{"compound": "cubic barium magnesium manganese oxide BaMg4Mn6O15", "space_group": "Im-3m", "method": "DFT (r2SCAN)", "Curie temperature (Tc) [K]": 301, "mean-field estimate of the ordering temperature [K]": 532, "paramagnetic Curie temperature θ_p [K]": 532, "stiffness constant D in the magnon dispersion E = Dq² [meV Å²]": 100, "A_exch [pJ/m]": 3.1}
{"compound": "trigonal barium niobium molybdenum oxide Ba3Nb2MoO9", "space_group": "P-3m1", "method": "DFT (r2SCAN)", "Curie temperature (Tc) [K]": 303}
{"compound": "tetragonal titanium chromium germanide Ti2CrGe2", "space_group": "P4/mbm", "method": "DFT (r2SCAN)", "Curie temperature (Tc) [K]": 512, "mean-field estimate of the ordering temperature [K]": 680, "paramagnetic Curie temperature θ_p [K]": 680, "magnon band width [meV]": 239}
{"compound": "orthorhombic SnLa4SbN", "space_group": "Cmcm", "method": "DFT (r2SCAN)", "Curie temperature (Tc) [K]": 167, "mean-field estimate of the ordering temperature [K]": 282, "paramagnetic Curie temperature θ_p [K]": 282, "magnon band width [meV]": 211}
{"compound": "MgTi4Se8", "space_group": "C2/m", "method": "DFT (r2SCAN)", "Curie temperature (Tc) [K]": 143, "magnon band width [meV]": 486}
{"compound": "rhombohedral thallium lead cobalt bromide TlPbCo2Br8", "space_group": "R-3", "method": "DFT (r2SCAN)", "Curie temperature (Tc) [K]": 34, "mean-field estimate of the ordering temperature [K]": 47, "paramagnetic Curie temperature θ_p [K]": 47, "stiffness constant D in the magnon dispersion E = Dq² [meV Å²]": 37, "A_exch [pJ/m]": 0.28}
{"compound": "hexagonal intermetallic La5AgSn3", "space_group": "P63/mcm", "method": "DFT (r2SCAN)", "Curie temperature (Tc) [K]": 244, "mean-field estimate of the ordering temperature [K]": 479, "paramagnetic Curie temperature θ_p [K]": 479, "magnon band width [meV]": 530}
{"compound": "Mg4VRh5", "space_group": "P4/mmm", "method": "DFT (r2SCAN)", "Curie temperature (Tc) [K]": 63}